First-principles data

[rVV10] orthorhombic C2N2Te3 in Pnma: CBM effective mass = 0.64 m₀
[PET-OMat-S (machine-learned potential)] orthorhombic RhNi5MnTa in Pmmm, +1.6% uniaxial strain along [010]: total energy per atom referenced to zero strain = 2.383 meV per atom, uniaxial stress σ (positive in tension) = 3.748 GPa
[r2SCAN] In2Al4As5Sb in P3m1, -0.5% biaxial strain in the (0001) plane: mean atomic volume = 25.5 Å³ per atom
[MACE-MPA-0 (machine-learned potential)] monoclinic YSeS in Cm: minimum optical phonon frequency ω_min at the Γ point (imaginary modes negative) = 64.53 1/cm